crystal; system; functional; remark; result
amorphous In-Zn oxide (In:Zn = 1:3); "O atom (neighbours In at 2.16 Å (which has 5 O), In at 2.21 Å (5 O), In at 2.32 Å (5 O), Zn at 2.48 Å (5 O); 1.65 Å from the defect) at an O vacancy (charge +2; the missing O was bonded to 3 In and 1 Zn; nearest metals In at 2.0 Å, Zn at 2.3 Å, In at 2.4 Å, In at 2.7 Å and In at 3.5 Å), 1 eV broadening, energy scale calibrated to ZnO's measured peak"; r²SCAN with a full core hole; "such values missed their lab check; a learned potential made the glass; includes a lasting rearrangement of the glass"; "oxygen K-edge photoabsorption onset (defined by σ reaching 0.25 Mb) 530.91 eV; E_centroid (O K-edge XAS, 528–548 eV) 537.49 eV; position of the 1st of 3 absorption peaks at the O K edge 532.3 eV; photon energy of O K-edge absorption peak 2 of 3 534.3 eV; O K-edge XAS peak energy E_peak (3rd of 3) 537.9 eV"
amorphous SiO2 with a free OH density of 1.4 nm⁻²; "etch step (*O)SiF3 + HF(g) + HF(g) → *OH + HF(g) + SiF4(g) (HF breaking the last Si-O back bond, with a second HF as the proton's relay; once the site has reacted with 2 HF), initial coordination shell of the reacting Si: 3 F at 1.56, 1.57 and 1.58 Å plus 1 O at 1.59 Å, scissile bond 1.59 Å, supercell area 1.45 nm²"; rev-vdW-DF2//r²SCAN+rVV10; "not checked against measurements; one patch of a glass that a learned potential made; one site of one small amorphous model; the surface is metastable, as it has a lower form"; "total adsorption energy of the two co-adsorbed reactants (negative for exothermic adsorption) -1.12 eV; ΔE (separated reactants → separated products) 0.04 eV; energy of the adsorbed products relative to the separated reactants -0.78 eV; energy change on desorption of both gaseous product molecules 0.82 eV"
gas-phase dissociative ionization e⁻ + SiCl3(iPr-amd) → SiCl3⁺ + iPr-amd + 2 e⁻; iPr-amd: N,N'-diisopropylacetamidinato; B2GP-PLYP-D3(BJ)//ωB97X-D3(BJ); not checked against measurements; thermodynamic energy threshold E_thr at 0 K 12.23 eV
vapor-phase conversion of NbHF4 and SiH4 into NbH2F3 and SiH3F by exchange of ligands; -; PW6B95-D3(BJ)//ωB97X-D3(BJ); not checked against measurements; enthalpy change from reactants to products at 298 K 49.5 kJ mol⁻¹
Al transport along the coincidence interface of Rh(111) with β-Si3N4(0001); domain-matched at 25:3 surface unit cells, 30° twist, Si3N4 carrying strains of 2% and 2%; r2SCAN meta-GGA; "this method missed its lab check; an idealized interface"; "energy of substitutional Al relative to the lowest-energy Al configuration there 0.00 eV; energy of the Al_Rh–v_Rh pair above the most favourable Al configuration there 0.70 eV; excess energy of interstitial or interstitialcy Al over the most favorable Al state there 1.10 eV"
clean (100) surface of copper; "Ti atom (in C6H18N3Ti; bonded to 3 N, and to 3 Cu of the surface) of the adsorbed product of the step Ti(NMe2)4 → Ti(NMe2)3* + NMe2*, coverage 0.99 × 10¹⁴ cm⁻²"; PBEsol ΔSCF on r²SCAN+rVV10 geometries; "not checked against measurements; the product may have lower forms; less sure for a transition metal in a compound"; core-level Ti 2p3/2 binding-energy shift (relative to Ti bonded to 4 N in gaseous Ti(NMe2)4, after adding the adsorbate-free surface's work function) -0.62 eV
reaction IrCp(CO)2* → Ir(cyclo[CCHCHCHCH])(CO)2* + H* on Ir(211) precovered with 5.5 H per nm²; slab area 1.82 × 10⁻¹⁴ cm² per cell; optB88-vdW//rev-vdW-DF2; the same calculation in rev-vdW-DF2 missed its lab check on clean surfaces' barriers; "transition-state energy relative to the gas-phase reactant -2.68 eV; transition-state destabilization relative to the clean surface, both energies referenced to the gas (positive = less stable) 1.35 eV"
amorphous indium-gallium oxide (1:5 In:Ga); "O atom (bonded to 3 Ga; 3.59 Å from the defect) at an O vacancy holding one H (charge -1; as H on metal; the missing O was bonded to 1 In and 2 Ga; nearest metals In at 1.9 Å, Ga at 2.0 Å, Ga at 2.8 Å, Ga at 3.5 Å and Ga at 3.6 Å)"; LAK on r²SCAN geometries; "such values missed their lab check; a learned potential made the glass; it may ionize in a larger cell; metals trap two of the electrons, and in HSE06 such forms are almost never as stable as charge +1"; ¹⁷O quadrupolar coupling constant C_Q 4.80 MHz